Q: What does RPBE ΔSCF on r2SCAN+rVV10 geometries give for a Mo atom (in MoO2; bonded to 2 O, and to 4 Pt of the surface) of the adsorbed product of the step MoO2Cl* → MoO2* + Cl* (earlier: MoO2Cl2 dissociates at its bond to Cl) on bare Pt(111) (coverage 0.94 per nm²) (remark: not checked against measurements; the program warned about the relaxation's electronic state; the product may have lower forms; less sure for a transition metal in a compound)?
A: The Mo 3d5/2 core-electron binding energy shift (ΔCEBE) from Mo attached to 2 O and 2 Cl in an isolated MoO2Cl2 molecule after adding the work function of the surface without adsorbate is -4.44 eV.